Simulation summary

Compound & Case & Method & Remark & Isotropic ⁹⁹Tc hyperfine coupling a [MHz] & ⁹⁹Tc dipolar hyperfine constant b (A∥ = a + 2b) [MHz] \\
\hline
AlN & Tc incorporated on the Al sublattice (TcAl), charge +2, spin 1, about C3v symmetry, nucleus: Tc with 4 N at 1.89 to 1.94 Å, part of the defect and with the most spin & PBEsol on HSE06 geometries & transition-metal guests' couplings missed their lab check; the orbital term is left out, and may be large & -181 & 24.4 \\